Computed values

Calculations on the 180° domain wall on (010) in polar orthorhombic (Pca21) HfO<sub>2</sub> (with the tetragonal pattern kept and the polar layers in register, strained across the polar axis by -1.5% along a and 0% along b) with LDA on r2SCAN+rVV10 geometries (remark: not checked against measurements; may be far too low, as this method favours a form midway through the step) yield a barrier for the whole wall to move one step (with oxygen staying in its cation tetrahedron) of 33.7 mJ/m².